First-principles data

## 3C-silver
r2SCAN results
cohesive energy E_coh: 2.87 eV per atom
lab value: cohesive energy = 284 kJ/mol (heat of sublimation)